The (111) surface of cubic BaF2 in Fm-3m (10.9 Å film) was studied in DFT (PBE), where its calculated band gap equals 6.08 eV. In the lab, bulk BaF2 (cubic fluorite, Fm-3m) shows a band gap of 11.0 eV.
B1 LiCl was studied in HSE06@PBE, where its calculated band gap equals 7.87 eV. In experiments on LiCl (Fm-3m), the band gap is 9.4 eV (NaCl structure).
A sheet of TaMoSeS3 was studied in DFT (PBEsol), where its calculated band gap equals 0.00 eV.
Within PBE0@PBE, rhombohedral NaNbO₃(112̄0) surface in R3c, rhombohedral (t_film = 8.1 Å) is found to have a calculated band gap of 5.45 eV. In the lab, bulk NaNbO3 (perovskite, Pbcm) shows a band gap of 3.3 eV.
Within HSE06 hybrid DFT, In2Ga2PAs3 in Pmm2 is found to have a calculated band gap of 0.99 eV.
Pt₂Sn₃(0001) surface in P6₃/mmc, hexagonal (t_film = 13.0 Å) was studied in DFT (PBEsol), where its calculated band gap equals 0.00 eV.
Within GW (G0W0@PBE), K₄HgAs₂ in R3̄m, rhombohedral is found to have a calculated band gap of 1.57 eV.
NbWS₂Se₂ in Pm, monoclinic was studied in SCAN, where its calculated band gap equals 0.00 eV.
Within DFT (PBE), a (110) surface slab of InAs (thickness ≈ 9 Å, P substituted for the outermost As) is found to have a calculated band gap of 0.82 eV.
GeSiO₄(001) surface in C2, monoclinic (t_film = 19.0 Å) was studied in DFT (PBEsol), where its calculated band gap equals 3.04 eV.
Al6CoNi2 in P-31m was studied in r2SCAN meta-GGA, where its calculated band gap equals 0.00 eV.
rock-salt AgCl in Fm3̄m, cubic was studied in DFT (PBE), where its calculated band gap equals 0.92 eV. As measured, AgCl (Fm-3m) has a band gap of 3.25 eV (rock salt, indirect).
An atomically thin sheet of SnPt₂S₂TeSe₃ was studied in DFT-LDA, where its calculated band gap equals 1.47 eV.
SrBaZr₂O₆ in P4/mmm, tetragonal was studied in LAK, where its calculated band gap equals 3.96 eV.
Cd₂Hg₃SeTe₄(100) surface in Imm2, orthorhombic (t_film = 9.1 Å) was studied in PBE+D3(BJ), where its calculated band gap equals 0.93 eV.
The (100) facet of lautite (CuAsS) in Pnma, orthorhombic (t_film = 16.9 Å) was studied in BLYP (remark: doubtful: the gap is so narrow that the bands may be crossed or inverted), where its calculated band gap equals 0.13 eV.
InSbSeTe₂ in R3m, rhombohedral was studied in LDA (VWN), where its calculated band gap equals 0.00 eV.
Within HSE06@PBE, the (11-20) surface of HfSiC2 in R3m (6.6 Å film) is found to have a calculated band gap of 1.62 eV.
PbSnS₂(110) surface in Pmc2₁, orthorhombic (t_film = 14.8 Å) was studied in DFT (PBE), where its calculated band gap equals 1.24 eV. In the lab, bulk PbSnS2 (Pnma) shows an optical gap of 1.05 eV.
An atomically thin sheet of SnGeS₂ in Pmc2₁, orthorhombic (number of layers: 4) was studied in DFT-LDA, where its calculated band gap equals 0.33 eV.
Within PBE0@PBE, the (111) surface of vacancy-ordered double perovskite Rb2SnBr6 in Fm-3m (18.4 Å film) is found to have a calculated band gap of 3.22 eV.
InGa₃As₂Sb₂ in Cm, monoclinic was studied in SCAN, where its calculated band gap equals 0.00 eV.
Ta₆AuSb in Pm3̄, cubic was studied in DFT (PBE), where its calculated band gap equals 0.00 eV.
A (110) surface slab of AlAs (thickness ≈ 10 Å) was studied in DFT (PBE), where its calculated band gap equals 0.81 eV.
Within PBE+D3, ZnCdCl₃Br in P3m1, trigonal is found to have a calculated band gap of 3.10 eV.
An atomically thin sheet of Pt₃SeS₅ was studied in DFT (PBE), where its calculated band gap equals 1.73 eV.
Within LDA (VWN), SrLi in Pm-3m is found to have a calculated band gap of 0.00 eV.
Within GLLB-SC, BaGa₂As₂ in P2₁/c, monoclinic is found to have a calculated band gap of 1.95 eV.
Bi₂O₂Se(100) surface in I4/mmm, tetragonal (t_film = 3.9 Å) was studied in HSE06 hybrid DFT, where its calculated band gap equals 2.27 eV.
Within HSE06@PBE, KAsF₆(112̄0) surface in R3̄, rhombohedral (t_film = 11.1 Å) is found to have a calculated band gap of 7.99 eV.
GeC3 in P-4m2 was studied in HSE06 hybrid DFT, where its calculated band gap equals 2.24 eV.
Within rSCAN, PbSiC₂(112̄0) surface in P3m1, trigonal (t_film = 6.8 Å) is found to have a calculated band gap of 0.17 eV.